When orthorhombic Ca₈InZn₂ (#44) is calculated with r2SCAN, the density is 2.64 g/cm³.

When BFH4NO4P (P213) is measured, the density is 2.168 g/cm³ (cubic, X-ray density). We ran r2SCAN on cubic BFH₄NO₄P (#198) (remark: elastically unstable) and found that its density is 2.15 g/cm³.

When Mg3AgGa (C2/m) is calculated with r2SCAN, the density is 4.33 g/cm³.

When Mn2P3O10 (P21/m) is calculated with r²SCAN+U, the density is 3.38 g/cm³.

We ran r²SCAN+rVV10 on orthorhombic B₃H₁₂N (#63) and found that its density is 0.84 g/cm³.

When orthorhombic beryllium polyphosphate (BeP₂O₆) (#20) is calculated with r2SCAN, the density is 2.43 g/cm³.

In the lab, Ni3Si (cubic, Pm-3m) shows a density of 7.87 g/cm³ (calculated from X-ray lattice constants). When cubic trinickel silicide (Ni₃Si) (#225) is calculated with r2SCAN (remark: elastically unstable), the density is 8.09 g/cm³.

When cubic GaIrMgPt (#216) is calculated with r2SCAN (remark: elastically unstable), the density is 13.9 g/cm³.